Computed values

| Crystal | Space group | Method | Remark | Mixing energy relative to Na2TeO3 and Na2SeO3 in the P321 structure [meV atom⁻¹] |
|---|---|---|---|---|
| trigonal Na4TeSeO6 | P3 | MACE-MPA-0+D3(BJ) (machine-learned potential) | doubtful: the cell and its end members may not have kept one structure | -1.048 |